Computed values

Compound & Symmetry & System & Theory & Result \\
\hline
Mo4NiCuAl10 & Pmmm & neutral Al vacancy (next to 6 Al, 2 Cu and 4 Mo), 32-atom cell & DFT-PBEsol & density of electronic states g(E) within roughly 0.4 eV on either side of the Fermi level 0.623 states/eV per atom; spin polarisation near the Fermi level -11.14 %; total spin magnetic moment of the cell 1.477 μB; max. atomic spin moment m_s 0.351 μB \\
ordered W0.75Mo0.25O2 & Cm & neutral W vacancy (site 3 of 3), 36-atom supercell & r2SCAN+rVV10 & density of electronic states g(E) within roughly 0.4 eV on either side of the Fermi level 0.131 states/eV per atom \\
bcc Fe & - & Li on a lattice site, 1/32 substitution & r2SCAN+rVV10 & density of electronic states g(E) within roughly 0.4 eV on either side of the Fermi level 0.748 states/eV per atom; spin polarisation near the Fermi level -61.42 %; total spin magnetic moment of the cell 81.6 μB; max. atomic spin moment m_s 2.846 μB \\
antiperovskite Cu4N & Pm-3m & - & MS1 & density of electronic states g(E) within roughly 0.4 eV on either side of the Fermi level 0.327 states/eV per atom \\